Formula; Symmetry; Case; Functional; Remark; Result
CaRh2C2; Fddd; -; DFT (PBEsol); without LO-TO splitting; maximum zone-center phonon frequency (no LO-TO splitting) 761 cm⁻¹
PH4Br; P4/nmm; -; MACE-MPA-0+D3(BJ) (machine-learned potential); -; frequency of the lowest Γ-point optical mode (negative values denote imaginary frequencies) 70.98 cm⁻¹
rock-salt SnSb; Fm-3m; -; optB86b-vdW; -; "DOS near EF (about ±0.2 eV) 0.462 states/eV per atom; average vF 13.24 10⁵ m/s"
Ga3NP2; #21; same cell size and shape as Al3NP2; B3PW91; -; computed energy gap 1.4 eV
Si6Sn2CGe3; Fmm2; -; hybrid DFT (HSE06); -; me* 0.25 m0
NaCd2GaO4; #121; -; PBEsol+U; -; "single-crystal elastic constant C33 75.96 GPa; single-crystal elastic constant C44 42.69 GPa; Voigt-Reuss-Hill Poisson ratio ν_VRH 0.382; polycrystalline longitudinal sound velocity 4.500 km/s; transverse sound velocity vt of the polycrystalline aggregate 1.964 km/s; θD^el 270.8 K"
PdZn2; P-3m1; -; PET-OMat-S (machine-learned potential); -; mean atomic volume 15 Å3/atom
AlYZn4; P6/mmm; -; HISS; -; DOS near EF (about ±0.2 eV) 0.237 states/eV per atom
CdZn3Se3Te; #8; uniaxial strain ∥ [001]: +3%; DFT (PBEsol); -; frequency of the lowest Γ-point optical mode (negative values denote imaginary frequencies) 29.37 cm⁻¹
PtCuIn4; #97; -; DFT (PBEsol); -; bulk resistivity at room temperature 12 μΩ-cm
LiAlS2 (lithium aluminum disulfide); #115; -; PET-OMAD-S (machine-learned potential); without LO-TO splitting; maximum zone-center phonon frequency (no LO-TO splitting) 481 cm⁻¹
TaTi2W3; #38; -; DFT (r2SCAN); -; mean atomic volume 16 Å3/atom
ScPtRh2; #123; under 10 GPa; DFT (r2SCAN); without LO-TO splitting; maximum zone-center phonon frequency (no LO-TO splitting) 264 cm⁻¹
Li2ZnSiS4; #121; -; DFT (PBEsol); -; θD^el 358.8 K
ZrTiV2N2; Pm; -; DFT (PBEsol); -; formation energy -1.2 eV atom⁻¹
V2InC; #194; -; rMS-RPBEl; -; mean atomic volume 13 Å3/atom